First-principles data

Crystal & Symmetry & Theory & Heat of formation [eV/atom] \\
\hline
BaFeNiAs2 & P4/nmm & r2SCAN & -0.71 \\
Ru2As & Pnma & r2SCAN & -0.08 \\
KCoAs & P4/nmm & r2SCAN & -0.33 \\
AgMnO2 & C2/m & r²SCAN+U & -1.33 \\